Calculated properties

ScMnGe (P4/nmm), iron on the manganese site (Fe_Mn), 1 in 8 / LDA / DOS within ~0.4 eV of EF 0.878 states/eV per atom / spin polarisation of the electronic states near the Fermi level -9.66 % / M_tot per cell 15.25 μ_B / highest spin moment of any atom 1.972 μ_B
NbRu5Si4 (P4/mmm), (110) surface, 6.2 Å film / PBEsol / γ_surf 2.25 J m⁻²